Calculated properties

Task: estimate the DFT (PBEsol) result for BaGe2As2 (space group P42mc) (+4.5% shear strain between [001] and [100]).
Answer: calculated E<sub>gap</sub> 0.00 eV

Q: What does HSE06 hybrid DFT give for KTlInTiCl6 (space group R3)?
A: The lattice constant a is 7.836 Å, the lattice constant c is 17.48 Å, the theoretical density is 3.316 g/cm³, the mean nearest-neighbour (NN) spacing is 2.669 Å, the minimum first-shell distance around K is 3.202 Å and the maximum first-shell K–neighbour separation r<sub>max</sub> is 3.279 Å.